[MACE-MPA-0 (machine-learned potential)] SnGe2SiO8 (C2/m), neutral O vacancy (next to 2 Ge and 1 Si), 36-atom cell, from the pure elements: formation energy = 3.90 eV